{"compound": "tetragonal HgBr", "space_group": "I4/mmm", "system": "at the lattice parameters of HgCl", "method": "r2SCAN+D3(BJ)", "directionally averaged hole effective mass (harmonic mean) [m₀]": 0.519}
{"compound": "In3GaSe3S", "space_group": "R3m", "system": "+3.6% shear strain between [11-20] and [0001]", "method": "rev-vdW-DF2", "remark": "doubtful: the gap is so narrow that the bands may be inverted", "directionally averaged hole effective mass (harmonic mean) [m₀]": 0.093}
{"compound": "monoclinic C₇H₃F₂N", "space_group": "P2₁/m", "system": "at p = 1.5 GPa", "method": "r2SCAN+D3(BJ)-ATM", "remark": "doubtful", "directionally averaged hole effective mass (harmonic mean) [m₀]": 2.621}
{"compound": "monoclinic GaInRb₂As₂O", "space_group": "Cm", "system": "at p = 2 GPa", "method": "r²SCAN", "remark": "doubtful", "directionally averaged hole effective mass (harmonic mean) [m₀]": 0.428}
{"compound": "CaO2", "space_group": "C2/c", "method": "mBJ", "remark": "doubtful", "directionally averaged hole effective mass (harmonic mean) [m₀]": 2.961}
{"compound": "SrPtH4", "space_group": "Immm", "system": "+1.12% shear strain between [001] and [100]", "method": "PBEsol", "directionally averaged hole effective mass (harmonic mean) [m₀]": 0.422, "strain energy per atom [meV/atom]": 0.069, "shearing stress [GPa]": 0.165}
{"compound": "monoclinic YInTlLaSe₄", "space_group": "P2/m", "method": "PBEsol", "directionally averaged hole effective mass (harmonic mean) [m₀]": 0.250}
{"compound": "In3Y4BN8", "space_group": "P3m1", "method": "r²SCAN", "directionally averaged hole effective mass (harmonic mean) [m₀]": 4.187}
{"compound": "hexagonal ZnO", "space_group": "P6₃mc", "method": "r²SCAN", "directionally averaged hole effective mass (harmonic mean) [m₀]": 0.535, "experimental value": "ZnO (wurtzite, P63mc): hole mass 0.59 m_e"}
{"compound": "trigonal LuY₃La₂O₉", "space_group": "P3m1", "method": "r²SCAN", "remark": "doubtful", "directionally averaged hole effective mass (harmonic mean) [m₀]": 6.658}
{"compound": "monoclinic ordered CdHf₀.₅Zr₀.₅N₂", "space_group": "P2/m", "system": "at the lattice parameters of Mg₂HfZrN₄", "method": "r²SCAN", "remark": "doubtful", "directionally averaged hole effective mass (harmonic mean) [m₀]": 0.582}
{"compound": "C2N2Te2", "space_group": "P212121", "method": "HSE06+D3", "remark": "doubtful", "directionally averaged hole effective mass (harmonic mean) [m₀]": 3.046}
{"compound": "tetragonal CaSb₂O₄", "space_group": "I4/mmm", "method": "r²SCAN", "directionally averaged hole effective mass (harmonic mean) [m₀]": 1.911}
{"compound": "Pb2HfZrO6", "space_group": "Fm-3m", "system": "on the lattice of Pb2HfTiO6", "method": "r²SCAN", "directionally averaged hole effective mass (harmonic mean) [m₀]": 0.452}
{"compound": "CH2Br2", "space_group": "C2/c", "method": "rVV10", "remark": "doubtful", "directionally averaged hole effective mass (harmonic mean) [m₀]": 1.846}
{"compound": "tetragonal ZrCdN₂", "space_group": "I4₁/amd", "method": "WC", "directionally averaged hole effective mass (harmonic mean) [m₀]": 0.573}
{"compound": "monoclinic TiZrThO₆", "space_group": "Cm", "system": "uniaxial strain ∥ [100]: +0.8%", "method": "PBEsol", "directionally averaged hole effective mass (harmonic mean) [m₀]": 1.470, "strain energy per atom [meV/atom]": 0.433, "uniaxial tensile stress (negative in compression) [GPa]": 1.274}
{"compound": "triclinic C₁₂H₁₂N₂Te₂", "space_group": "P1̄", "method": "r2SCAN+rVV10", "remark": "doubtful: the cell may not be fully relaxed", "directionally averaged hole effective mass (harmonic mean) [m₀]": 1.253}
{"compound": "Mg2Al2Se5", "space_group": "P-3m1", "system": "at 1 GPa", "method": "LDA", "directionally averaged hole effective mass (harmonic mean) [m₀]": 0.568}
{"compound": "orthorhombic ZrLaNO₂", "space_group": "Pmma", "system": "at the lattice parameters of LaTiNO₂", "method": "PBEsol", "remark": "doubtful", "directionally averaged hole effective mass (harmonic mean) [m₀]": 0.521}
{"compound": "cubic HfBi₁₂O₂₀", "space_group": "I23", "system": "biaxially strained by +3.6% in the (001) plane", "method": "TPSS", "directionally averaged hole effective mass (harmonic mean) [m₀]": 1.363}
{"compound": "wurtzite CdS", "system": "uniaxial strain ∥ [11̄00]: +0.5%", "method": "PBEsol+D3(BJ)", "directionally averaged hole effective mass (harmonic mean) [m₀]": 0.315, "experimental value": "unstrained CdS (P63mc): hole mass 0.8 m_e (density-of-states)"}
{"compound": "triclinic C₁₆H₁₂N₂O₈PtS₄", "space_group": "P1̄", "method": "LDA", "remark": "doubtful", "directionally averaged hole effective mass (harmonic mean) [m₀]": 8.842}
{"compound": "triclinic ordered Zr₀.₅Ti₀.₅S₃", "space_group": "P1̄", "method": "r²SCAN", "directionally averaged hole effective mass (harmonic mean) [m₀]": 0.752}